Computed values

| Compound | Space group | Case | Functional | Remark | Result |
|---|---|---|---|---|---|
| tetragonal PdIn | P4/mmm | mercury at the indium position (Hg_In), 12.5% Hg-doped, under +1% (001) epitaxial strain | PBE | - | length of lattice vector a 3.339 Å; c 3.254 Å; average of the 8 shortest interatomic distances from the doping site 2.942 Å; relative change in volume per atom -0.123 % |
| trigonal HfNbC2 | P3m1 | phosphorus at the carbon position (P_C), substituted fraction x = 1/18 | r2SCAN | - | length of lattice vector a 3.229 Å; c 5.350 Å; average of the 8 shortest interatomic distances from the doping site 2.478 Å; relative change in volume per atom 2.652 % |
| hP12-WB2 | P63/mmc | C substituting for B (site 2 of 3), 12.5% C | r2SCAN | - | length of lattice vector a 2.929 Å; c 14.81 Å; average of the 3 shortest interatomic distances from the doping site 1.691 Å; relative change in volume per atom 0.165 % |
| trigonal Ti4AlCN2 | P3m1 | manganese at the titanium position (Mn_Ti) (site 6 of 8), 4.17% Mn doping | PBEsol | doubtful | length of lattice vector a 2.996 Å; c 23.14 Å; average of the 6 shortest interatomic distances from the doping site 2.086 Å; relative change in volume per atom -0.444 % |
| orthorhombic NiSi (nickel monosilicide) | Pmmn | copper at the nickel position (Cu_Ni), substituted fraction x = 1/16 | r2SCAN | doubtful: the k-mesh, or the interpolation on it, may be too coarse | length of lattice vector a 2.952 Å; unit-cell parameter b 3.294 Å |
| rhombohedral CuGaAsBr | R3m | - | PBE | - | length of lattice vector a 4.064 Å; c 20.41 Å; density 4.916 g/cc; average distance from each atom to its closest neighbor 2.425 Å; shortest interatomic distance d_min 2.331 Å |
| rhombohedral Zn2PI | R3m | sulfur at the phosphorus position (S_P), substituted fraction x = 1/7 | PBEsol | - | length of lattice vector a 4.026 Å; c 21.33 Å; average of the 4 shortest interatomic distances from the doping site 2.371 Å; relative change in volume per atom -0.530 % |
| Ge3Si3N8 | Cc | O substituting for N (site 5 of 8), 1 in 16 | PBEsol | - | length of lattice vector a 8.037 Å; unit-cell parameter b 13.83 Å; c 5.841 Å; average of the 3 shortest interatomic distances from the doping site 1.895 Å; relative change in volume per atom 1.445 % |